Calculations on NbRuNiAl (space group I-4m2) (at 6 GPa) with PET-OMat-S (machine-learned potential) yield an atomic volume of 14 Å³ per atom.

With LAK, we obtain for LaCeIr2Ga6 (space group Amm2) (remark: doubtful: it includes the strain energy of another functional's geometry) a ΔE_mix vs. I4mm LaIrGa3 and I4mm CeIrGa3 of 5.145 meV per atom.